crystal, space group, system, theory, computed widest gap near the Fermi level [eV], computed gap between filled and empty levels [eV]
AuNa3O2, P42/mnm, "Mg_Au, 1-in-8 replacement", PBEsol, 0.978, 0.159
Pb3CdSn2S6, P-1, "neutral Pb vacancy (site 2 of 2), 36-atom cell", r²SCAN, 0.348, 0.348